DFT results

- rubidium copper rhodium chloride RbCu₂RhCl₈ (P3̄, trigonal): r2SCAN+rVV10 electron band mass 5.20 m_e